DFT results

At the PBEsol+SOC level, VCoGa2 (space group #123) shows a density of states N(E) averaged over approximately EF ± 0.2 eV of 0.652 states/eV per atom. At the GGA-PBEsol level, PdCuAl2 (space group #123) shows a density of states N(E) averaged over approximately EF ± 0.2 eV of 0.210 states/eV per atom, a mean magnitude of the group velocity on the Fermi surface of 10.92 10⁵ m/s, a polycrystalline shear modulus in the Voigt-Reuss-Hill approximation of 54.35 GPa, an E_VRH of 145.8 GPa, a C11 of 254.7 GPa and a C12 of 64.71 GPa. According to HSE, TiAgZn (space group P-6m2) (on the lattice of HfAgZn) has a density of states N(E) averaged over approximately EF ± 0.2 eV of 0.647 states/eV per atom and a mean magnitude of the group velocity on the Fermi surface of 3.840 10⁵ m/s. At the OFR2 level, ZrTiGe2Si2 (space group #5) shows a density of states N(E) averaged over approximately EF ± 0.2 eV of 0.354 states/eV per atom. According to HSE, NbZrTa2Ge2 (space group #107) has a density of states N(E) averaged over approximately EF ± 0.2 eV of 0.278 states/eV per atom. At the LDA (VWN) level, 1T-ZrTe2 (space group P-3m1) (+4.5% uniaxial strain along [1-100], other dimensions held) shows a density of states N(E) averaged over approximately EF ± 0.2 eV of 0.300 states/eV per atom and a mean magnitude of the group velocity on the Fermi surface of 3.708 10⁵ m/s. According to MS2, CaCuGeSi2 (space group #107) (at the lattice parameters of CaPtGeSi2) has a density of states N(E) averaged over approximately EF ± 0.2 eV of 0.206 states/eV per atom. According to GGA-PBEsol, Ti6PdSn (space group #200) has a density of states N(E) averaged over approximately EF ± 0.2 eV of 1.138 states/eV per atom, a polycrystalline shear modulus in the Voigt-Reuss-Hill approximation of 58.02 GPa, an E_VRH of 152.2 GPa, a C11 of 230.9 GPa, a C12 of 86.69 GPa and a C44 of 50.16 GPa. According to optB88-vdW, CaPd3ZnAl (space group #10) (at the lattice parameters of CaNi3ZnAl) has a density of states N(E) averaged over approximately EF ± 0.2 eV of 0.376 states/eV per atom. According to r2SCAN+D3(BJ)-ATM, KReCl6 (space group #148) has a density of states N(E) averaged over approximately EF ± 0.2 eV of 0.480 states/eV per atom, a near-EF spin polarization of 100 % and a largest on-site spin moment of 1.415 μ_B. At the r²SCAN level, In3P2As (space group P-3m1) (+1% uniaxial strain along [0001]) shows a density of states N(E) averaged over approximately EF ± 0.2 eV of 0.451 states/eV per atom, a directionally averaged bare plasma frequency of 5.721 eV, a Drude plasma frequency for light polarized in the basal plane of 5.834 eV, an unscreened plasma frequency along c of 5.488 eV, a bulk resistivity × MFP, directional mean of 12.23 10⁻¹⁶ Ω m² and a basal-plane resistivity scaling figure of merit (ρ0λ) of 11.93 10⁻¹⁶ Ω m². At the HSE level, Ta2WSiC4 (space group #156) ((0001)-plane biaxial strain: -0.8%) shows a density of states N(E) averaged over approximately EF ± 0.2 eV of 0.344 states/eV per atom, a strain energy of 1.773 meV atom⁻¹ and a mean in-plane normal stress in the tension-positive convention of -2.880 GPa. Measurements on MnPd2 (orthorhombic, Pnma) find an ordered moment of 4 μB (powder, for Mn, sample with 32 at% Mn, neutron diffraction). At the TPSS level, MnPd2 (space group Immm) (remark: not the ground state) shows a density of states N(E) averaged over approximately EF ± 0.2 eV of 0.567 states/eV per atom, a mean magnitude of the group velocity on the Fermi surface of 4.891 10⁵ m/s, a near-EF spin polarization of -18.65 % and a largest on-site spin moment of 3.972 μ_B. At the MN12-SX level, Nb3Co (space group Pm-3n) shows a density of states N(E) averaged over approximately EF ± 0.2 eV of 0.394 states/eV per atom. According to r²SCAN, IrPt (space group #129) has a density of states N(E) averaged over approximately EF ± 0.2 eV of 1.084 states/eV per atom, a mean magnitude of the group velocity on the Fermi surface of 4.648 10⁵ m/s, a polycrystalline shear modulus in the Voigt-Reuss-Hill approximation of 130.8 GPa, an E_VRH of 344.7 GPa, a C11 of 533.1 GPa and a C12 of 193.1 GPa. At the HSE level, ScAgPdIn (space group #216) shows a density of states N(E) averaged over approximately EF ± 0.2 eV of 0.432 states/eV per atom, a mean magnitude of the group velocity on the Fermi surface of 6.380 10⁵ m/s, a polycrystalline shear modulus in the Voigt-Reuss-Hill approximation of 36.18 GPa, an E_VRH of 97.66 GPa, a C11 of 176.0 GPa and a C12 of 50.59 GPa. At the LDA level, Ta3Rh5 (space group Cmmm) (+1.6% biaxial strain in the (001) plane) shows a density of states N(E) averaged over approximately EF ± 0.2 eV of 0.794 states/eV per atom. At the GGA-PBEsol level, LiRh2Ga (space group #225) shows a density of states N(E) averaged over approximately EF ± 0.2 eV of 0.756 states/eV per atom and a mean magnitude of the group velocity on the Fermi surface of 5.066 10⁵ m/s. According to HSE, TiPtHg (space group #129) (under +3.6% shear between [100] and [001]) has a density of states N(E) averaged over approximately EF ± 0.2 eV of 0.487 states/eV per atom, a strain energy of 2.612 meV atom⁻¹ and a tangential stress of 1.248 GPa. At the r²SCAN level, WC-type NbN (space group P-6m2) (-1% biaxial strain in the (10-10) plane) shows a density of states N(E) averaged over approximately EF ± 0.2 eV of 0.091 states/eV per atom, a strain energy of 5.108 meV atom⁻¹ and a mean in-plane normal stress in the tension-positive convention of -7.661 GPa. According to LDA, Ga2NSb (space group Pmc21) (+1.2% uniaxial strain along [100]) has a density of states N(E) averaged over approximately EF ± 0.2 eV of 0.190 states/eV per atom. According to HSEsol, MoAl (space group #221) has a density of states N(E) averaged over approximately EF ± 0.2 eV of 1.061 states/eV per atom and a mean magnitude of the group velocity on the Fermi surface of 5.536 10⁵ m/s. At the HSE level, Cr4Ga (space group I4/m) shows a density of states N(E) averaged over approximately EF ± 0.2 eV of 0.461 states/eV per atom, a polycrystalline shear modulus in the Voigt-Reuss-Hill approximation of 146.6 GPa, an E_VRH of 366.7 GPa, a C11 of 421.6 GPa, a C12 of 156.2 GPa and a C13 of 152.3 GPa. According to AM05, TiNbGaAl (space group #47) (+2% equibiaxial strain in (100), other strain components zero) has a density of states N(E) averaged over approximately EF ± 0.2 eV of 0.592 states/eV per atom and a mean magnitude of the group velocity on the Fermi surface of 4.613 10⁵ m/s.